First-principles data

Formula; Space group; Functional; Remark; Result
Pb2Bi2STe4; R3m, #160; rVV10; -; "hole mass (harmonic mean over directions) 0.499 m_e; shear modulus (Hill average) 8.50 GPa; Young's modulus (Hill average) 23.48 GPa; elastic constant C11 54.75 GPa; elastic constant C12 25.63 GPa"
CaZnHgF6; Imm2, #44; HSE06; doubtful; hole mass (harmonic mean over directions) 4.379 m_e
BaSrHfPtO6; Cm, #8; r²SCAN; doubtful; hole mass (harmonic mean over directions) 2.134 m_e
Ba4Li3AgAs4; Imm2, #44; r2SCAN+rVV10; -; hole mass (harmonic mean over directions) 0.288 m_e
P2Te2O7; C2/m; r2SCAN+rVV10; doubtful; hole mass (harmonic mean over directions) 1.497 m_e
Ga2AlAs3; Cmc21, #36; optPBE-vdW; -; hole mass (harmonic mean over directions) 0.108 m_e
Al4AsSb3; I-42m; r²SCAN; -; hole mass (harmonic mean over directions) 0.216 m_e
MgGa2SnO6; P-3m1, #164; SOGGA11; -; hole mass (harmonic mean over directions) 1.454 m_e
Mg3CdO4; R-3m, #166; PBEsol; doubtful; hole mass (harmonic mean over directions) 0.947 m_e
Zr3Mn3Co3Si2Ge; Imm2; r²SCAN; doubtful; hole mass (harmonic mean over directions) 0.513 m_e
Ba3HfZrSnO9; P3m1; mBJ; doubtful; hole mass (harmonic mean over directions) 1.431 m_e
NaLi3ZrSe4; P-43m, #215; HLE16; doubtful; hole mass (harmonic mean over directions) 2.535 m_e
Ti3S5O; P31m, #157; HSE06+D3(BJ); -; hole mass (harmonic mean over directions) 0.578 m_e
Ba4SbCl5; Immm, #71; PBEsol; doubtful; hole mass (harmonic mean over directions) 0.553 m_e
Au2CdGeS3Se; Cm, #8; PBEsol; doubtful: the gap is so narrow that the bands may be inverted; hole mass (harmonic mean over directions) 0.488 m_e
KIrSe2; P-3m1, #164; PBEsol; -; "hole mass (harmonic mean over directions) 0.900 m_e; shear modulus (Hill average) 34.50 GPa; Young's modulus (Hill average) 87.62 GPa; elastic constant C11 134.9 GPa; elastic constant C12 47.73 GPa"